- bare Cu(111), reaction [C6H5S]* + HfCp(NMe2)3 → NMe2* + [C6H5S]Hf(C5H5)(NMe2)2 (HfCp(NMe2)3 = (cyclopentadienyl)tris(dimethylamido)hafnium) at a full inhibitor layer of benzenethiol (bound by PhSH → C6H5S* + ½ H2; 5.4 per nm²), less one molecule per cell,, 1.48 nm² cell, gas at 10 Pa: transition-state theory on optB88-vdW//r²SCAN+rVV10 (remark: not checked against measurements; a higher saddle may lie on the way; a surface atom is drawn up, over an unknown barrier; an inhibitor lifts off the surface, over an unknown barrier; from a constrained structure, not a true saddle; the separated products may be too high; with estimated vibrations) log₁₀ of the net reaction rate per surface site (s⁻¹) at 150 °C, side reactions ignored -26.5, log₁₀ of the net reaction rate per surface site (s⁻¹) at 250 °C, side reactions ignored -21.5, log₁₀ of the net reaction rate per surface site (s⁻¹) at 350 °C, side reactions ignored -17.7
- clean W(110), reaction Hf(OiPr)4 → Hf(OiPr)3* + OiPr* (Hf(OiPr)4 = tetraisopropoxohafnium) at a full inhibitor layer of acetic acid (bound by AcOH → C2H3O2* + ½ H2; 7.4 per nm²), less one molecule per cell,, surface cell area 1.48 nm², p = 10 Pa: transition-state theory on rev-vdW-DF2//r²SCAN+rVV10 (remark: not checked against measurements; a higher saddle may lie on the way; the inhibitors move aside, over an unknown barrier; the product can fall back, so it assumes a further step that takes 1 s; with estimated vibrations) log₁₀ of the net reaction rate per surface site (s⁻¹) at 150 °C, side reactions ignored -45.1, log₁₀ of the net reaction rate per surface site (s⁻¹) at 250 °C, side reactions ignored -37.6, log₁₀ of the net reaction rate per surface site (s⁻¹) at 350 °C, side reactions ignored -33.4
- bare TiN(100) surface, reaction Ru(tmm)(CO)3 → Ru(tmm)(CO)2* + CO* (Ru(tmm)(CO)3 = tricarbonyl(trimethylenemethane)ruthenium) at a full inhibitor layer of pivalic acid (bound by tBuCOOH → C5H9O2* + ½ H2; 3.9 per nm²), surface cell area 1.78 nm², p = 10 Pa: transition-state theory on optB88-vdW//r²SCAN+rVV10 (remark: not checked against measurements; from a constrained structure, not a true saddle; its electronic state is in doubt; the final products' energy is unknown; the reference layer relaxed to a lower form; with estimated vibrations) log₁₀ of the net reaction rate per surface site (s⁻¹) at 150 °C, side reactions ignored -66.9, log₁₀ of the net reaction rate per surface site (s⁻¹) at 250 °C, side reactions ignored -54.6, log₁₀ of the net reaction rate per surface site (s⁻¹) at 350 °C, side reactions ignored -46.2
- amorphous HfO2 with 6.7 OH per 100 Å² of surface, reaction O-H* + ZrCp(NMe2)3 → O-Zr(C5H5)(NMe2)2* + HNMe2 (ZrCp(NMe2)3 = (cyclopentadienyl)tris(dimethylamido)zirconium), surface cell area 1.19 nm², p = 10 Pa: transition-state theory on r²SCAN+rVV10 (remark: this method missed its lab check on sticking probabilities; an upper limit; includes a rearrangement of the surface; no saddle was found; one patch of a glass that a learned potential made) log₁₀ of the net reaction rate per surface site (s⁻¹) at 150 °C, side reactions ignored 4.2, log₁₀ of the net reaction rate per surface site (s⁻¹) at 250 °C, side reactions ignored 4.1, log₁₀ of the net reaction rate per surface site (s⁻¹) at 350 °C, side reactions ignored 4.1, log₁₀ of the net reaction rate per surface site (s⁻¹) at 450 °C, side reactions ignored 4.0
- hydroxylated m-ZrO2(-111), bridging OH coverage 4.5 nm⁻², reaction Hf(NMe2)4 → Hf(NMe2)3* + NMe2* (Hf(NMe2)4 = tetrakis(dimethylamido)hafnium), surface cell area 1.33 nm², p = 10 Pa: transition-state theory on rev-vdW-DF2//r²SCAN+rVV10 (remark: this method missed its lab check on sticking probabilities; includes a rearrangement of the surface; the product can fall back, so it assumes a further step that takes 1 s; with estimated vibrations) log₁₀ of the net reaction rate per surface site (s⁻¹) at 150 °C, side reactions ignored -3.4, log₁₀ of the net reaction rate per surface site (s⁻¹) at 250 °C, side reactions ignored -3.0, log₁₀ of the net reaction rate per surface site (s⁻¹) at 350 °C, side reactions ignored -5.7, log₁₀ of the net reaction rate per surface site (s⁻¹) at 450 °C, side reactions ignored -7.8
- methylated amorphous SiO2 as a model for SiOCH, with 2.8 Si–CH3 nm⁻² and 1.4 OH nm⁻², reaction PhPO3H2 → C6H6O3P* + H* (by O-H scission, opening one of the surface's Si-O bonds; PhPO3H2 = phenylphosphonic acid), surface cell area 1.45 nm², p = 10 Pa: transition-state theory on ωB97M-V//r²SCAN+rVV10 (remark: r2SCAN+rVV10 missed its lab check on sticking probabilities; a lower path may exist; one patch of a glass that a learned potential made; the product can fall back, so it assumes a further step that takes 1 s; the slab may have a lower form; with estimated vibrations) log₁₀ of the net reaction rate per surface site (s⁻¹) at 150 °C, side reactions ignored -9.8, log₁₀ of the net reaction rate per surface site (s⁻¹) at 250 °C, side reactions ignored -9.7, log₁₀ of the net reaction rate per surface site (s⁻¹) at 350 °C, side reactions ignored -10.6, log₁₀ of the net reaction rate per surface site (s⁻¹) at 450 °C, side reactions ignored -11.3
- amorphous Si3N4 surface with 4.3 NH2 nm⁻² and 4.3 NH nm⁻², reaction N-H* + MoO2Cl2 → N-MoO2Cl* + HCl at a full inhibitor layer of CF3COOH (bound by CF3COOH + NH2* → C2O2F3* + NH3; 3.4 per nm²), surface cell area 1.16 nm², p = 10 Pa: transition-state theory on rev-vdW-DF2//r²SCAN+rVV10 (remark: not checked against measurements; its edge-sharing tetrahedra may be unusually reactive; one patch of a glass that a learned potential made; the slab has a lower form; with estimated vibrations) log₁₀ of the net reaction rate per surface site (s⁻¹) at 250 °C, side reactions ignored -7.8, log₁₀ of the net reaction rate per surface site (s⁻¹) at 400 °C, side reactions ignored -6.2, log₁₀ of the net reaction rate per surface site (s⁻¹) at 550 °C, side reactions ignored -5.1
- Si(100)-(2×1), with one Cl on each dimer atom, reaction Cl* + PH2(tBu) → PH(tBu)* + HCl (PH2(tBu) = (tert-butyl)phosphine), 1.18 nm² cell, gas at 10 Pa: transition-state theory on optB88-vdW//r²SCAN+rVV10 (remark: r2SCAN+rVV10 missed its lab check on sticking probabilities; a higher saddle may lie on the way; the saddle may be that of another motion) log₁₀ of the net reaction rate per surface site (s⁻¹) at 150 °C, side reactions ignored -10.6, log₁₀ of the net reaction rate per surface site (s⁻¹) at 250 °C, side reactions ignored -8.9, log₁₀ of the net reaction rate per surface site (s⁻¹) at 350 °C, side reactions ignored -7.7, log₁₀ of the net reaction rate per surface site (s⁻¹) at 450 °C, side reactions ignored -6.8
- amorphous Al2O3 with 7.2 OH per 100 Å² of surface, reaction O-H* + CoCp2 → O-Co(C5H5)* + CpH (CoCp2 = bis(cyclopentadienyl)cobalt), surface cell area 1.11 nm², p = 10 Pa: transition-state theory on optB88-vdW//r²SCAN+rVV10 (remark: r2SCAN+rVV10 missed its lab check on sticking probabilities; a spin crossing wasn't calculated; its electronic state is in doubt; one patch of a glass that a learned potential made; the slab has a lower form) log₁₀ of the net reaction rate per surface site (s⁻¹) at 150 °C, side reactions ignored -9.1, log₁₀ of the net reaction rate per surface site (s⁻¹) at 250 °C, side reactions ignored -6.6, log₁₀ of the net reaction rate per surface site (s⁻¹) at 350 °C, side reactions ignored -5.0, log₁₀ of the net reaction rate per surface site (s⁻¹) at 450 °C, side reactions ignored -3.8
- amorphous TiO2 with 4.1 OH per 100 Å² of surface, reaction MoCl5 → MoCl4* + Cl* at a full inhibitor layer of 3-hexyne (bound by hexyne + H* → C6H11*; 2.7 per nm²), less one molecule per cell,, surface cell area 1.46 nm², p = 10 Pa: transition-state theory on HSE06-D3(BJ)//r²SCAN+rVV10 (remark: not checked against measurements; an unconfirmed saddle; one patch of a glass that a learned potential made; the product can fall back, so it assumes a further step that takes 1 s; with estimated vibrations) log₁₀ of the net reaction rate per surface site (s⁻¹) at 250 °C, side reactions ignored -1.3, log₁₀ of the net reaction rate per surface site (s⁻¹) at 400 °C, side reactions ignored -3.4, log₁₀ of the net reaction rate per surface site (s⁻¹) at 550 °C, side reactions ignored -5.3
- clean Ru(0001), reaction Hf(NMe2)4 → Hf(NMe2)3* + NMe2* (Hf(NMe2)4 = tetrakis(dimethylamido)hafnium) at a full inhibitor layer of chlorotrimethylsilane (bound by SiMe3Cl → SiC3H8Cl* + ½ H2; 1.9 per nm²), surface cell area 1.57 nm², p = 10 Pa: transition-state theory on optB88-vdW//r²SCAN+rVV10 (remark: not checked against measurements; an unconfirmed saddle; other bonds change too; the inhibitors move aside, over an unknown barrier; the product can fall back, so it assumes a further step that takes 1 s; with estimated vibrations) log₁₀ of the net reaction rate per surface site (s⁻¹) at 150 °C, side reactions ignored 1.5, log₁₀ of the net reaction rate per surface site (s⁻¹) at 250 °C, side reactions ignored -2.6, log₁₀ of the net reaction rate per surface site (s⁻¹) at 350 °C, side reactions ignored -5.4
- Cu2O(100) with 5.6 bridging OH per nm² (a model of copper's native oxide), reaction WF6 → WF5* + F* (with one of the surface's OH pulled off it and onto the W in the product's settled form, so that the unit has no bond to the surface), 1.43 nm² cell, gas at 10 Pa: transition-state theory on rev-vdW-DF2//r²SCAN+rVV10 (remark: this method missed its lab check on sticking probabilities; a lower path may exist; a product has no bond to the surface, and might desorb; the product can fall back, so it assumes a further step that takes 1 s; with estimated vibrations) log₁₀ of the net reaction rate per surface site (s⁻¹) at 150 °C, side reactions ignored -6.8, log₁₀ of the net reaction rate per surface site (s⁻¹) at 250 °C, side reactions ignored -8.1, log₁₀ of the net reaction rate per surface site (s⁻¹) at 350 °C, side reactions ignored -8.9, log₁₀ of the net reaction rate per surface site (s⁻¹) at 450 °C, side reactions ignored -9.5
- clean Mo(110), reaction [C6H17N2Si]* + Mo(NMe2)4 → NMe2* + [C6H17N2Si]Mo(NMe2)3* (Mo(NMe2)4 = tetrakis(dimethylamido)molybdenum) at a full inhibitor layer of bis(dimethylamino)dimethylsilane (bound by SiMe2(NMe2)2 → SiC6H17N2* + ½ H2; 2.0 per nm²), surface cell area 1.54 nm², p = 10 Pa: transition-state theory on r²SCAN+rVV10 (remark: not checked against measurements; a structure isn't fully relaxed; from a constrained structure, not a true saddle; the final products' energy is unknown; with estimated vibrations) log₁₀ of the net reaction rate per surface site (s⁻¹) at 150 °C, side reactions ignored -42.0, log₁₀ of the net reaction rate per surface site (s⁻¹) at 250 °C, side reactions ignored -35.0, log₁₀ of the net reaction rate per surface site (s⁻¹) at 350 °C, side reactions ignored -30.2